compound; space group; system; method; remark; theoretical band gap [eV]; experimental value
C16H12N2O8PtS4; P-1; external pressure of 8 GPa; HISS+SOC; -; 2.07; -
CaCl6Li2Pb; R3; uniaxial strain ε = +1.5% along [0001]; HSE06; -; 5.34; -
V4S2Te3Se3; Pm; -; rVV10; -; 0.00; -
S2Se8Sn3W2; P3m1; -; rev-vdW-DF2; -; 0.00; -
Cu2CdSnTe4; I-42m; -1.5% uniaxial strain along [100]; vdW-DF-cx; -; 0.00; -
V2Pt3S4Se6; P3m1; +1.5% biaxial strain in the (0001) plane; PBEsol+DMFT; -; 0.00; -
wurtzite MgS; P63mc; started as wurtzite; GW (G₀W₀@PBE); -; 4.93; -
CoGaMnRu; R3m; -; PBEsol+DMFT; -; 0.00; -
AgCa2LaSe4; Cmmm; -; PBEsol+D3; -; 1.66; -
ordered Zr0.5Ti0.5Pd; P4/mmm; -1.5% biaxial strain parallel to (001); LDA; -; 0.00; -
InAl3N3Sb; Cm; -; HISS; -; 0.00; -
AuC2Hf4Hg; P-6m2; -; MS-B86bl; -; 0.00; -
Ge2Ni2PdTi; P-6m2; -; PBEsol; -; 0.00; -
InMn2Pd4Sn; R-3m; alternating spin-up and spin-down (0001) planes; PBEsol; -; 0.00; -
Bi4GeSnTe8; C2/m; -; SCAN; -; 0.57; -
Pt2S2Se4Sn; P3m1; uniaxial strain ε = -1.2% along [1-100]; TASK; doubtful: so small a gap may close between the k-points; 0.05; -
AlAs7Ga2In4; C2; -1.6% biaxial strain parallel to (001); HSE06; -; 1.00; -
Ge2K2Se5; P21/c; -; r2SCAN+rVV10; -; 2.29; -
AgAlPbTe4; I-4; -; HSE06; doubtful; 0.37; -
BiLi2O6Ta; R3; +1.5% shear deformation between [0001] and [11-20]; mTASK; -; 2.43; -
Ti2FePdSb2; I-42d; at 2.5 GPa; DD-r2SCANH; -; 1.06; -
Cd2MgS2Se; I4mm; -; LDA; doubtful: the gap is so narrow that the bands may be crossed or inverted; 0.02; -
BiGeSbTe4; -; sheet, biaxial in-plane strain ε = +2.4%; SCAN; -; 0.20; -
IrO4Ru; Pmn21; +1.2% biaxial strain parallel to (001); SCAN; -; 0.00; -
CrSbZr; Pnma; uniaxial strain ε = -0.8% along [010]; PBEsol+DMFT; -; 0.00; -
Ga2TaBiO8; Cmmm; at 6 GPa; r²SCAN; -; 0.85; -
Fe8Co4SnGe3; P-43m; -; HISS; -; 0.00; -
AsCHf2; P63/mmc; at the lattice parameters of Hf2CSb; PBEsol; -; 0.00; -
S2Se4Sn2Ti; P3m1; external pressure of 3 GPa; HSE06; -; 0.52; -
SnAu; R-3m; -; LDA; -; 0.00; SnAu (B8_1, P63/mmc): band gap = 0 eV (a metal, no gap)
SnPb4S2Te3; I4mm; -1.6% biaxial strain in the (001) plane; PBEsol; -; 0.00; -
HfSTe; P2/m; -; HSE06; -; 0.00; -